crystal & space group & system & method & result \\
\hline
WRhNi6 & I4/mmm & - & DFT (PBEsol) & volume per atom 11.4 A^3/atom \\
CoNi8 & I4/mmm & Pt substituting for Ni (next to 1 Co and 11 Ni), 1 in 24 & DFT (r2SCAN) & lattice parameter a 7.423 Å; c 3.516 Å; ⟨d_NN⟩ (dopant site, 12-fold coordination) 2.521 Å; change in cell volume per atom 2.094 % \\